Computed values

formula	system	method	remark	gallium 2p3/2 ionisation energy referred to the adsorbate-free surface's vacuum level after calibration against a single measured line [eV]
amorphous InGaZnO4 bearing 6.9 OH groups per square nanometer	surface Ga atom (bonded to 4 O; 4.7 Å below the adsorbate-free surface's top heavy atom) beside the adsorbed product of the step O-Mg(C5H5)* + H2O → O-Mg(OH)* + CpH (earlier: MgCp2 binds at O-H and loses Cp as CpH), adsorbate coverage of 0.86 per nm²	PBEsol ΔSCF on r²SCAN+rVV10 geometries	its lab check passed, but had no case like this; one small patch, and a learned potential made the glass; the surface is metastable, as it has a lower form; its calibration, in a metal, may not carry over; the product may have lower forms	1121.30